Computed values

Formula, System, Method, Remark, Isotropic ⁹¹Zr hyperfine coupling a [MHz]
baddeleyite (zirconium(IV) oxide), "F-F pair (F(O)–F(i)), charge -1, spin 1/2, on the O site with 3 Zr at a mean 2.09 Å, about C1 symmetry, nucleus: Zr with 6 O at 2.03 to 2.30 Å and 1 F at 2.34 Å, 3.42 Å from the atom with the most spin", hybrid DFT (HSE06), "hardly checked against measurements for such a metal; much of the isotropic part may be the PAW potential's error; the isotropic part is numerically unsure by about 3 MHz; the orbital term is left out, and may be large; the isotropic part lacks core polarization", 6.57